Computed values

[r²SCAN+D3(BJ)] SrV2O6 (0 1 0) surface (C2/m), 5.4 Å film: surface formation energy = 0.8 J m⁻²
[hybrid DFT (HSE06)] Mn2Ga2Si (0001) surface (P-3m1), 10.0 Å film (remark: doubtful: it includes the strain energy of another functional's geometry): surface formation energy = 1.1 J m⁻²
[DFT (r2SCAN)] Cu2CdIn2Se5 (0 1 0) surface (Cm), 4.1 Å film: surface formation energy = 0.3 J m⁻²
[DFT (LDA)] YCo4Sn2Ge4 (0 0 1) surface (I-42m), 4.2 Å film (remark: doubtful: it includes the strain energy of another functional's geometry): surface formation energy = 1.8 J m⁻²
[hybrid DFT (HSE06)] Cs3AuGe4 (Pmmn), (100) surface, 14.2 Å film: surface formation energy = 0.3 J m⁻²
[DFT (PBEsol)] Y3CBi (P63/mmc), (10-10) surface, 5.8 Å film: surface formation energy = 0.7 J m⁻²
[r²SCAN-L] Ca2Pd6Sb (1 0 0) surface (C2/m), 19.0 Å film (remark: doubtful: it includes the strain energy of another functional's geometry): surface formation energy = 1.1 J m⁻²
[MACE-MPA-0+D3(BJ) (machine-learned potential)] Cs2ScCoBr6 (P-3m1), (10-10) surface, 19.7 Å film: surface formation energy = 0.2 J m⁻²
[DFT (r2SCAN)] rutile-type SiO2 (1 0 0) surface, 10.5 Å film: surface formation energy = 1.4 J m⁻²; vs measured: SiO2 (amorphous): mean surface energy 0.26 J/m² (296 K, total surface energy, anhydrous, heat of solution)
[DFT (PBEsol)] Y4Ru2Ag (0001) surface (R-3m), 7.7 Å film: surface formation energy = 1.1 J m⁻²
[DFT (LDA)] SrMg2PtIn (1 0 0) surface (I4mm), 6.6 Å film (remark: doubtful: it includes the strain energy of another functional's geometry): surface formation energy = 1.0 J m⁻²
[PET-OMat-S (machine-learned potential)] CrMn2Ni (P4/mmm), (110) surface, 6.1 Å film: surface formation energy = 2.0 J m⁻²
[PET-OMat-S (machine-learned potential)] Ni6SbTe2 (1 0 0) surface (I4mm), 3.8 Å film: surface formation energy = 1.0 J m⁻²
[DFT (r2SCAN)] MgSc2SnO6 (10-10) surface (P-3m1), 8.7 Å film: surface formation energy = 0.9 J m⁻²
[mBEEF] Cu2SiS2Se (0 1 0) surface (Imm2), 11.0 Å film (remark: doubtful: it includes the strain energy of another functional's geometry): surface formation energy = 0.2 J m⁻²
[HSE03] Ta2Mn (0 0 1) surface (I4/mmm), 19.3 Å film (remark: doubtful: it includes the strain energy of another functional's geometry): surface formation energy = 3.3 J m⁻²
[DFT (PBEsol)] TaRuSi (0 1 0) surface (P21/m), 3.7 Å film: surface formation energy = 2.7 J m⁻²
[PET-OMat-S (machine-learned potential)] MgScIr2Ga2 (11-20) surface (P-3m1), 4.3 Å film: surface formation energy = 1.4 J m⁻²
[MACE-MPA-0 (machine-learned potential)] NiAgAl2 (1 1 0) surface (P4/mmm), 12.3 Å film: surface formation energy = 1.1 J m⁻²
[HSE12s] Ir2Ni5Ga (Fmmm), (110) surface, 6.3 Å film (remark: doubtful: it includes the strain energy of another functional's geometry): surface formation energy = -0.5 J m⁻²
[hybrid DFT (HSE06)] rock-salt GdBi (0 0 1) surface, 15.7 Å film (remark: doubtful: it includes the strain energy of another functional's geometry): surface formation energy = 0.5 J m⁻²
[GAM] Mn3IrSi (P213), (001) surface, 12.5 Å film (remark: doubtful: it includes the strain energy of another functional's geometry): surface formation energy = 2.2 J m⁻²
[MACE-MPA-0 (machine-learned potential)] Hf3RhCo2 (0 1 0) surface (Cmmm), 13.4 Å film: surface formation energy = 1.8 J m⁻²
[DFT (PBEsol)] MnSbSe2Br (0 1 0) surface (Pnma), 7.9 Å film (remark: not the ground state): surface formation energy = 0.3 J m⁻²